Simulation summary

When rhombohedral RbTl2AsBr6 (R-3) is calculated with r2SCAN+rVV10 shifted to the HSE06 gap, the E$_{onset}$ (direct absorption, α = 1/μm) is 3.88 eV, the calculated optical absorption onset relative to E$_{g}$ is 0.24 eV, the E$_{onset}$ (direct absorption, α = 10/μm) is 3.89 eV, the direct absorption coefficient at 589 nm is 0.00 per μm and the η$_{max}$ of an ideal 0.5 μm thick solar cell (direct transitions only) is 0.1 %.
We ran r2SCAN meta-GGA on CuSr$_{2}$O$_{2}$F$_{2}$ (I4/mmm) and found that its mean atomic spin moment of copper including its induced spin density is 0.61 μ_B.
We ran r2SCAN meta-GGA on Zn$_{7}$Cu$_{2}$Zr$_{3}$ (R$\bar{3}$m) (remark: metallic, and in good metals electrons carry most of the heat) and found that its ratio of bulk modulus to shear modulus is 2.06, its longitudinal speed of sound is 5.13 km/s, its v$_{t}$ is 2.78 km/s, its average elastic wave velocity v$_{m}$ is 3.11 km/s, its Debye temperature θ$_{D}$ is 371 K and its κ$_{L}$,min is 0.96 W/m·K.
We ran HSE06 hybrid DFT on Cr$_{2}$Ni$_{3}$O$_{8}$ (C222$_{1}$) and found that its calculated minimum direct energy gap is 1.89 eV.
We ran r2SCAN shifted to the HSE06 gap with spin–orbit coupling on Na2ThUN4 (P2/m) and found that its static refractive index n(0) is 2.50, its high-frequency relative permittivity is 6.27, its real part of the complex refractive index at 589 nm is 2.74, its Δn(λ → ∞) is 0.506, its double refraction for 589 nm light is 0.640 and its E$_{onset}$ (direct absorption, α = 1/μm) is 2.31 eV.
When Sc2RuGeSi (C2/m) is calculated with r2SCAN meta-GGA (remark: metallic, and in good metals electrons carry most of the heat), the ratio of bulk modulus to shear modulus is 1.73, the longitudinal speed of sound is 6.30 km/s, the v$_{t}$ is 3.60 km/s, the average elastic wave velocity v$_{m}$ is 4.00 km/s, the Debye temperature θ$_{D}$ is 459 K and the κ$_{L}$,min is 1.1 W/m·K.
When FeRh15Ir4 (P4/mmm) is calculated with r2SCAN meta-GGA, the ⟨V$_{Bader}$⟩(Fe) is 10.1 Å³, the ⟨V$_{Bader}$⟩(Rh) is 13.6 Å³ and the ⟨V$_{Bader}$⟩(Ir) is 15.3 Å³.
We ran r2SCAN meta-GGA on RuAgNaF$_{6}$ (P$\bar{3}$1c) and found that its cell volume per atom is 14.6 Å3/atom.
We ran r2SCAN meta-GGA on LaZn2Ge2 (I4/mmm) and found that its ⟨V$_{Bader}$⟩(La) is 22.9 Å³, its ⟨V$_{Bader}$⟩(Zn) is 16.5 Å³ and its ⟨V$_{Bader}$⟩(Ge) is 22.0 Å³.
When ScAmSb (P4/nmm) is calculated with r2SCAN+rVV10, the ε″ (interband, 3 eV) is 10 and the ε″ (interband, 5 eV) is 7.9.
When C$_{9}$H$_{16}$O$_{3}$ (P2$_{1}$) is calculated with HSE06 hybrid DFT, the calculated band gap is 6.47 eV.
When CuIr$_{3}$La$_{2}$As$_{4}$ (P$\bar{4}$m2) is calculated with r2SCAN meta-GGA, the mass density is 10.8 g/cm³.